Simulation summary

Calculations on Co2Cu2In3Sb3 (space group P3m1) with HSE yield a cell volume per atom of 19.3 Å^3/atom.

Calculations on Pt3Ag2IrMo2 (space group Pmm2) with PET-OMat-S (machine-learned potential) yield a Hill shear modulus of 68.08 GPa, an aggregate Young's modulus Y (VRH) of 184.6 GPa, a Poisson's ratio (Hill) of 0.356, an isotropic aggregate V_P of 4.410 km/s, a transverse acoustic velocity v_T in polycrystalline form of 2.085 km/s and a Debye temperature from elastic constants of 278.9 K.

Calculations on FeScBa2O6 (space group P4/mmm) (spins up-up-down) with r²SCAN (remark: doubtful) yield a ΔE vs. the FM-start solution of 81.02 meV per Fe atom.

Calculations on C18H12N2O2 (space group P-1) with LDA yield an electron effective mass of 4.10 mₑ.

Calculations on AlInZrLu (space group P4mm) with r2SCAN+SOC yield a cell volume per atom of 21.6 Å^3/atom.

Calculations on Mg5CdSSe5 (space group P3m1) with PET-MAD-S 1.6 (machine-learned potential) yield a Hill shear modulus of 17.63 GPa, an aggregate Young's modulus Y (VRH) of 47.26 GPa, an elastic constant C11 of 75.21 GPa, an elastic constant C12 of 38.91 GPa, an elastic constant C13 of 35.17 GPa and an elastic constant C33 of 75.41 GPa.

With PET-OMat-S (machine-learned potential), we obtain for Ni2Ca3Sr2 (space group C2/m) a formation energy from the elements of -0.03 eV/atom.

With EAM (force field), we obtain for Pd6Pt2Fe (space group C2/m) (+4.5% shear strain between [001] and [010]) an E_strain of 7.881 meV atom⁻¹ and a shear stress of 3.877 GPa.

With GGA-PBEsol, we obtain for Be2Zn2S3Se (space group P3m1) a bulk elastic modulus of 81 GPa.

Calculations on Sn2Cd4STe5 (space group P3m1) with LDA yield an average DOS within approximately ±0.4 eV of the Fermi level of 0.203 states/eV per atom.

Calculations on ZnGeSe (space group P3m1) with HSE yield an average DOS within approximately ±0.2 eV of the Fermi level of 0.292 states/eV per atom and a mean carrier speed at the Fermi energy of 8.512 10⁵ m/s.

With MACE-MPA-0 (machine-learned potential), we obtain for Ga2Cu2Eu (space group P4/nmm) an elastic constant C44 of 14.20 GPa, a Poisson's ratio (Hill) of 0.375, an isotropic aggregate V_P of 3.433 km/s, a transverse acoustic velocity v_T in polycrystalline form of 1.534 km/s and a Debye temperature from elastic constants of 195.1 K.

With LDA, we obtain for Zn6SSe2Te3 (space group Aem2) an electron effective mass of 0.08 mₑ.

Calculations on potassium cyanide (KCN) (space group Pmmn) with HSE yield a bulk elastic modulus of 16 GPa. When KCN (NaCl type, Fm-3m) is measured, the bulk modulus is 14.3 GPa.

Calculations on UNaO4 (space group R-3m) (+3.6% biaxial strain in the (0001) plane) with r²SCAN yield an average DOS within approximately ±0.2 eV of the Fermi level of 0.412 states/eV per atom and a half-trace of the in-plane stress tensor (compression negative) of 8.717 GPa.

With r²SCAN, we obtain for A-gadolinium oxide (remark: doubtful: it includes the strain energy of another functional's geometry) a formation energy from the elements of -3.73 eV/atom. Measurements on Gd2O3 (Ia-3) find a formation enthalpy of -1826.9 kJ/mol (298.15 K).

Calculations on Sc2Sr3O5Te (space group P4/mmm) with r²SCAN yield an elastic constant C13 of 46.03 GPa, an elastic constant C33 of 111.5 GPa, an elastic constant C44 of 41.64 GPa, a Poisson's ratio (Hill) of 0.266, an isotropic aggregate V_P of 5.636 km/s and a transverse acoustic velocity v_T in polycrystalline form of 3.183 km/s.

Calculations on PdPt4CdSb (space group P4/mmm) with HSE12s yield a theoretical band-gap energy of 0.00 eV.

Calculations on W6TaHfS12Se4 (space group Imm2) (at 0.5 GPa) with r²SCAN yield a theoretical band-gap energy of 0.00 eV.

Calculations on Pd5Si2 (space group C2/c) with r²SCAN yield a cell volume per atom of 14.8 Å^3/atom.

With HSE06+D3, we obtain for YLiBr4 (space group P2/m) (+1% uniaxial strain along [010]) a theoretical band-gap energy of 4.35 eV.

Calculations on Al9Y3N2 (space group P-3m1) with r²SCAN yield an average DOS within approximately ±0.4 eV of the Fermi level of 0.422 states/eV per atom.

Calculations on perovskite NiLaO3 (space group R-3c) (-1.5% biaxial strain in the (0001) plane) with r²SCAN yield an average DOS within approximately ±0.2 eV of the Fermi level of 0.278 states/eV per atom, an E_strain of 5.185 meV atom⁻¹ and a half-trace of the in-plane stress tensor (compression negative) of -5.090 GPa.

With MACE-MPA-0 (machine-learned potential), we obtain for MnFe5Ni2 (space group Pmmm) a frequency of the lowest Γ-point optical mode (negative values denote imaginary frequencies) of 122.6 cm⁻¹.

Calculations on TiIn2RbCl6 (space group R3) (-0.75% biaxial strain in the (0001) plane) with MS-B86bl yield an average DOS within approximately ±0.2 eV of the Fermi level of 0.493 states/eV per atom, a spin polarization near the Fermi level of 100 % and a highest spin magnetic moment among all atomic sites of 0.932 μ_B.

With HSE, we obtain for Cd6Hg2S7Se (space group P3m1) a theoretical band-gap energy of 1.29 eV.

Calculations on Al8P5As3 (space group Pm) with GGA-PBEsol yield a theoretical band-gap energy of 1.23 eV.

Calculations on Pb5GaMn6Zr (space group P-6m2) with LDA (remark: not the ground state) yield an average DOS within approximately ±0.4 eV of the Fermi level of 0.627 states/eV per atom, a spin polarization near the Fermi level of -10.64 % and a highest spin magnetic moment among all atomic sites of 2.546 μ_B.

With LDA, we obtain for ZrTi5C4 (space group P3m1) a cell volume per atom of 12.3 Å^3/atom.

Calculations on Al4CuCo2 (space group R-3m) with r²SCAN yield a ρ of 5.304 g/cm^3, a ⟨d_NN⟩ of 2.404 angstrom, a lattice parameter a of 4.052 angstrom, a c of 19.11 angstrom and a ⟨d_NN⟩ (Cu site, 14-fold coordination) of 2.637 angstrom.

Calculations on Cu2Mn2N (space group P4/mmm) with LDA yield a magnetic moment per atom of 1.13 μ_B/atom.

Calculations on CrNi3 (space group Pmmm) with GGA-PBEsol yield a cell volume per atom of 10.5 Å^3/atom.